First-principles data

* Ag3SbS2Se2 in P1: DFT-HSE06 theoretical electronic band gap 0.87 eV
* CaCuO2 in P4/mmm, Sn substituting for Cu, 12.5% Sn: DFT-HSE06 average DOS within approximately ±0.4 eV of the Fermi level 0.073 states/eV per atom
* PbSn₄Se₅ in C2/m, neutral interstitial hydrogen atom (Hᵢ), 30-atom host supercell, chemical potentials taken from the elemental phases: r2SCAN+SOC (remark: doubtful: it includes the strain energy of another functional's geometry) defect formation energy 1.26 eV
* Sc₂Zn₃In₃ in Pmmm, lutetium dopant on a scandium site (Lu(Sc)), substitution level 1/8: r2SCAN+SOC average DOS within approximately ±0.4 eV of the Fermi level 0.445 states/eV per atom
* Gd₂AgZn in P4/mmm: DFT-r2SCAN average DOS within approximately ±0.2 eV of the Fermi level 0.726 states/eV per atom, mean carrier speed at the Fermi energy 3.525 10⁵ m/s, spin polarization near the Fermi level 16.94 %, maximum site-projected spin moment 7.304 μB
* TiTaSn, (001)-oriented film, about 7 Å thick, with lead in place of the outermost tin: vdW-DF2 average DOS within approximately ±0.2 eV of the Fermi level 0.978 states/eV per atom
* MgRh4Se8 in F-43m, (001) surface, 15.6 Å film: DFT-HSE06 theoretical electronic band gap 0.00 eV
* TiTa₂NbC₄ (110) in P4mm, slab thickness = 11.0 Å: DFT-HSE06 vacuum work function 3.52 eV
* Zr₃Pt₂PdZn₃ (10-10) in P-62m, slab thickness = 12.4 Å: DFT-r2SCAN vacuum work function 4.07 eV
* YHOSe in P21/m, (010) surface, 11.8 Å film: DFT-HSE06 theoretical electronic band gap 3.40 eV
* WC-type RuB, molybdenum dopant on a ruthenium site (Mo(Ru)), substitution level 1/18: r2SCAN+SOC (remark: doubtful: it includes the strain energy of another functional's geometry) energy of substitution 0.83 eV
* In₂HgTe₂ in P-1, lead dopant on an indium site (Pb(In)) (next to 2 Hg and 4 Te), substitution level 1/12: SG4 (remark: doubtful: it includes the strain energy of another functional's geometry) energy of substitution 0.10 eV
* Hf2SnSe6 in C2/m, neutral Se vacancy (next to 3 Hf), 27-atom cell: r2SCAN+D3(BJ) average outward displacement of the defect's nearest neighbors 0.334 angstrom, largest displacement of a host atom 0.446 angstrom
* YGe₂NbO₈ in I-4m2, silicon dopant on a germanium site (Si(Ge)) (site 1 of 2), substitution level 1/8: DFT-HSE06 (remark: doubtful: it includes the strain energy of another functional's geometry) energy of substitution -3.50 eV
* VCr₅ in Cmmm, neutral chromium monovacancy (v(Cr)) (next to 8 Cr), 24-site supercell, μ_V at the V-rich limit: DFT-PBEsol defect formation energy 3.51 eV
* TiSi2-type RuAl₂, lutetium dopant on a ruthenium site (Lu(Ru)), substitution level 1/8: DFT-r2SCAN length of lattice vector a 4.805 angstrom, lattice parameter b 8.151 angstrom, unit-cell parameter c 8.864 angstrom, average bond length at the dopant site (10 nearest neighbors) 2.797 angstrom, volumetric strain based on volume per atom 5.249 %